Simulation summary

When Os on In's site in bixbyite In2O3 (Ia-3) (charge +2, spin 3/2, on the In site with 6 O at a mean 2.18 Å, about S6 symmetry) is calculated with DD-PBE0 on HSE06 geometries, the net spin on all the In atoms is 0.09 electrons, the net spin on all the O atoms is 0.79 electrons and the net spin on all the Os atoms is 2.12 electrons.